With r2SCAN, we obtain for vacancy-compensated Hf-doped zinc-blende AlN (Hf on 12.5% and vacancies on 4.17% of cation sites) (unstressed, disorder represented by a single Al40Hf6N48 quasirandom cell) (remark: not checked against measurements) an energy relative to the wurtzite phase of 90.4 meV per formula unit. With rev-vdW-DF2//r²SCAN+rVV10, we obtain for the reaction [C7H18NSi]* + Hf(NMe2)4 → NMe2* + [C7H18NSi]Hf(NMe2)3* (Hf(NMe2)4 = tetrakis(dimethylamido)hafnium) at a full inhibitor layer of (diethylamino)trimethylsilane (bound by SiMe3(NEt2) → SiC7H18N* + ½ H2; 2.0 per nm²) on clean tungsten (110) surface (supercell area of 1.48 nm²) (remark: not checked against measurements; an unconfirmed saddle; its electronic state is in doubt) an activation barrier (from the adsorbed state) of 2.52 eV. Calculations on F trapped at a vacancy of Al in TiAl in P4/mmm (F next to 4 Ti, including the vacancy's formation, F taken from HF with release of H2, removed Al referred to the pure element) with r2SCAN (remark: not checked against measurements; run without spin, though r2SCAN would give the crystal moments) yield a solution energy (without zero-point energy) of 1.81 eV and a solution energy (with zero-point energy) of 1.75 eV. Calculations on Os(i) in diamond cubic Si (charge +1, spin 1/2, about D2d symmetry, nucleus: Si with 4 Si at 2.36 to 2.40 Å and 1 Os at 2.71 Å, 2.71 Å from the atom with the most spin, mean of 4 alike) with DD-PBE0 on HSE06 geometries (remark: sensitive to the k-mesh) yield a net spin on the atom (in its Voronoi cell) of 0.003 electrons. With r²SCAN+rVV10, we obtain for one He atom in SiO2 in a low-density amorphous state (at rest in the lowest-energy site of one cell, centered 3.17 Å from the nearest atom of the pristine glass, shortest contact He–O 3.17 Å) (remark: the glass is a bond-switching model) a Bader charge of He of 0.00 e, a largest displacement of an atom of the glass of 0.02 Å and a strain energy of the glass of 0.00 eV. With a collision-limit estimate on ωB97M-V//PBE0-D3(BJ), we obtain for the gas-phase reaction CBr3 → CBr2 + Br (remark: not checked against measurements) a log10 of an upper bound on the high-pressure rate constant in s⁻¹ (200 °C) of -7.6, a log10 of an upper bound on the high-pressure rate constant in s⁻¹ (300 °C) of -3.5 and a log10 of an upper bound on the high-pressure rate constant in s⁻¹ (400 °C) of -0.6. With rev-vdW-DF2, we obtain for CN adsorbed on Si-terminated Mo3Si(110) a net Bader charge on the adsorbate of -1.32 e, a work function change on adsorption (one adsorbate per 1.35 nm²) of 0.15 eV and a highest harmonic wavenumber of the adsorbate of 1426 cm-1. Calculations on the elementary step Sc(C2H5)Cl2* → ScCl2* + C2H5* on Al3Sc(111) with mixed Al/Sc termination with rev-vdW-DF2 (remark: this method puts whole depositions too far uphill) yield a reaction energy (each species adsorbed separately) of 0.06 eV. With HSE06 + Boltzmann transport with a constant mean free path, we obtain for Mg3Ir intermetallic in P63/mmc (structure optimized with r2SCAN) (remark: the same calculation in r2SCAN missed its lab check) an ordinary weak-field Hall coefficient at 295 K (negative if electron-like) (field along a) of 1.02 ×10⁻¹⁰ m³/C, an ordinary weak-field Hall coefficient at 295 K (negative if electron-like) (field along c) of 0.381 ×10⁻¹⁰ m³/C and an ordinary weak-field Hall coefficient at 295 K (negative if electron-like) (averaged over directions) of 0.806 ×10⁻¹⁰ m³/C. Calculations on the reaction O-H* + AlCl3 → O-AlCl2* + HCl (first ligand exchange) on hydroxylated wurtzite ZnO(0001), with 5.6 bridging OH per nm² (1.08 nm² cell) with rev-vdW-DF2//r²SCAN+rVV10 (remark: not checked against measurements; the polar slab has an unscreened field) yield a reaction energy (from the separated reactants to the separated products) of -2.05 eV, a reaction energy (from the separated reactants to the separated products, at the best site found) of -2.06 eV, a reaction energy (from the separated reactants to the adsorbed products, before desorption) of -2.51 eV and a desorption energy of the gaseous product of 0.45 eV. With r²SCAN+rVV10, we obtain for HfO2 in the tetragonal P42/nmc structure with Mg replacing 3.12% of the cations, charge-balanced by vacancies on 1.56% of the O sites (+3% biaxial strain relative to the polar phase's (111) plane, lowest-energy orientation for this phase, one Hf31MgO63 SQS cell) (remark: the tetragonal cell is distorted, and is tetragonal only on average) an effective coordination number of Mg of 4.9, a mean bond length of Mg of 2.079 Å, an effective coordination number of Hf of 6.3, a mean bond length of Hf of 2.121 Å, an effective coordination number of O of 3.2 and a mean bond length of O of 2.122 Å. Calculations on SiH2F2 surface species on an WSi2(112) slab (tetragonal, Si-terminated) with rev-vdW-DF2 (remark: this method missed its lab check) yield an adsorption energy (negative if bound) of -0.25 eV and a formation energy (against HF(g), SiH4(g) and H2(g)) of -2.72 eV.